Ag6W4S11 (P21/m) | r2SCAN | ρ 6.24 g cm⁻³ | decomposition energy ΔEd (compound minus competing phases) 30 meV per atom | cohesive energy per atom 4.43 eV/atom
Cu2BeSiTe4 (I-4) | r2SCAN | heat of formation -0.21 eV/atom
K2Hf3ZrO9 (C2/m) | r2SCAN | computed Eg 4.36 eV
CsBaLuTe3 (Cmcm) | PBE | heat of formation -1.38 eV/atom